DFT results

When gaseous O3⁻ (doublet, anion of: ozone) is calculated with ωB97X-D3(BJ), the ZPE is 0.169 eV.
When gaseous AlMe(nBu) (name: butyl(methyl)aluminium) is calculated with ωB97X-D3(BJ), the ZPE is 4.301 eV.